Formula  Symmetry  System  Method  Net spin on all the Hf atoms [electrons]  Net spin on all the La atoms [electrons]  Net spin on all the O atoms [electrons]  Net spin on all the Ta atoms [electrons]
monoclinic HfO2  P21/c  La on Hf's site next to Ta on Hf's site, charge -1, spin 1/2, about C1 symmetry  DD-PBE0 on HSE06 geometries  0.08  0.00  0.26  0.66